Calculated properties

Within LAK, Mo₃P₂ [#127] is found to have a density of states N(E) averaged over approximately E_F ± 0.2 eV of 0.711 states/eV per atom.